Calculated properties

With r²SCAN+rVV10, we obtain for a top Sc atom (originally bonded to 5 F) carrying 3 OCH3 (the surface has 3 F fewer) on ScF₃(100) at its fivefold site (1.62 nm² slab cell) (remark: a state may be metastable) a Bader net atomic charge (NAC) of Sc of 2.21 e, a total Bader charge of the ligands of -1.99 e, an outward displacement of the Sc atom of 0.02 Å, a minimum Sc-surface bond length of 2.00 Å and a number of bonds still linking the Sc atom to the surface of 3.
Calculations on the chlorine interstitial in WSi₂ (tungsten disilicide) [I4/mmm] with r2SCAN yield a relaxation volume V_rel calculated with a supercell of 225 lattice sites of 25.7 Å³, a shortest defect–Si distance of 2.19 Å and a net atomic charge of the Cl defect atom from Bader analysis of -1.23 e.
With rev-vdW-DF2, we obtain for Rh(CH₂CHCH₂)₂(CH₂CHCH)* → Rh(CH₂CHCH₂)₂* + CH₂CHCH* on Rh(111) (remark: this method missed its lab check; the saddle has no imaginary mode on a rigid slab) an activation energy (E_a) relative to the adsorbed reactant state of 0.16 eV.
Calculations on YNiAl₂ [Cmcm] (structure optimized with r2SCAN, axes chosen so that b > c > a) with HSE06 yield a ρλ along the a axis at constant λ of 12.1 ×10⁻¹⁶ Ω m², a (ρ₀λ)_b, constant mean free path of 19.5 ×10⁻¹⁶ Ω m², a ρ₀λ product along c (constant mean free path approximation) of 26.8 ×10⁻¹⁶ Ω m² and a ρ_0λ from the directionally averaged conductivity in the constant-mean-free-path approximation of 17.5 ×10⁻¹⁶ Ω m².
With r2SCAN, we obtain for a Ga atom (bonded to 4 O; 2.84 Å from the defect) at interstitial H (charge +1; as a hydroxyl; nearest metals In at 2.4 Å, In at 2.6 Å, Zn at 2.8 Å, Zn at 2.8 Å and Ga at 2.8 Å) in amorphous phase of InGaZnO₄ (270 K/ps quench) (remark: such values missed their lab check; a learned potential made the glass) a quadrupole interaction constant C_Q of the ⁷¹Ga nucleus of 15.3 MHz and a η_Q of 0.83.
With BEEF-vdW on rescaled rev-vdW-DF2 geometries, we obtain for H migration at Ir(100) (toward the bulk) (1.7 × 10¹⁴ H atoms/cm², from the preferred adsorption site to the preferred site up to 2.15 Å below the surface) (remark: the real surface reconstructs, unlike this one; not fully relaxed) an overall activation energy (no ZPE) of 1.90 eV.
With HSE06 on r²SCAN geometries, we obtain for an O atom (bonded to 3 In and 1 Zn; 3.75 Å from the defect) at an O vacancy (charge 0; the missing O was bonded to 1 In and 3 Zn; nearest metals Zn at 1.7 Å, In at 1.9 Å, Zn at 2.1 Å, Zn at 2.4 Å and Zn at 3.2 Å) in amorphous ternary oxide containing indium and zinc in a mole ratio of 1 to 3 (remark: such values missed their lab check; a learned potential made the glass; it may ionize in a larger cell; the sign means little, as η is near 1) a ¹⁷O NMR quadrupolar coupling parameter C_Q of -2.05 MHz.
Calculations on gaseous SnMe3(dmp) (dmp: 3-dimethylaminopropyl) with PBE0-D3(BJ) yield a shortest Sn–C bond distance between the central atom and a ligand of 2.150 Å, a longest Sn-C bond length, centre to ligand of 2.164 Å, a Sn-N internuclear separation (center-ligand) of 3.173 Å, a q(Sn) of the central atom, IAO of 1.17 e and a Q_Bader of the central Sn of 1.62 e.